Simulation summary

According to PBEsol, the (010) surface of TiVO4 (space group P21/m) (11.0 Å film) has a net moment of 0.2 μB per atom. At the rMGGAC level, VSn$_2$PtS$_7$Te (space group Cm) shows a net moment of 0.1 μB per atom. At the r²SCAN level, CoPt$_2$(001) surface (space group I4$_1$/amd) (thickness t = 11.4 Å) shows a net moment of 0.9 μB per atom. At the PBEsol+SOC level, NpNi$_2$Ge$_2$(100) surface (space group I4/mmm) (thickness t = 4.0 Å) (remark: not the ground state) shows a net moment of 0.7 μB per atom. According to PBEsol, Ti$_2$Mn$_3$Te$_4$ (space group Cm) (remark: doubtful) has a net moment of 0.9 μB per atom. According to mTASK, Fe3Ni5 (space group Cmmm) has a net moment of 1.6 μB per atom. According to HSE06, a sheet of CrMnSe4 (space group P2/m) (1 layer) has a net moment of 0.9 μB per atom. At the PBEsol+SOC level, the (100) surface of CoNi2Zn (space group I4/mmm) (3.5 Å film) shows a net moment of 0.6 μB per atom. At the HSE06 level, CoNi2 (space group C2/c) shows a net moment of 1.1 μB per atom. At the HISS level, TaFe(110) surface (space group Pm-3m) (thickness t = 6.4 Å) shows a net moment of 0.5 μB per atom. According to PBEsol, Fe$_2$Pt$_2$Cu$_5$Ni (space group Pm) has a net moment of 0.6 μB per atom. At the r²SCAN level, HfZrCoSi$_2$ (space group I-4m2) shows a net moment of 0.3 μB per atom. At the PBEsol level, RhPd$_5$Au$_3$ (space group Imm2) shows a net moment of 0.1 μB per atom. According to HSE06, a (001) film of Hf$_2$PtAu (roughly 13 angstroms thick, using the ordered phase's crystallographic axes, outermost hafnium atoms replaced by titanium) has a net moment of 0.2 μB per atom. According to r²SCAN, CoNi$_4$Cu$_3$(11-20) surface (space group P3m1) (thickness t = 4.9 Å) has a net moment of 0.6 μB per atom. At the r²SCAN level, the (110) surface of TaFeRhZn (space group F-43m) (4.2 Å film) shows a net moment of 0.4 μB per atom.